First-principles data

Ge1 N2 O1 Si1 (Cm) was studied in r2SCAN, where its density equals 3.78 g/cm^3, its energy relative to competing phases equals 51 meV atom⁻¹ and its cohesive energy (E_coh) equals 5.43 eV atom⁻¹.
Within r2SCAN+rVV10, Cs2 Ga1 Na1 Sb2 (Ibam) is found to have a lowest optical phonon frequency at Γ of 46 cm-1 and a highest optical phonon frequency for q → 0 including the nonanalytic term of 191 cm-1.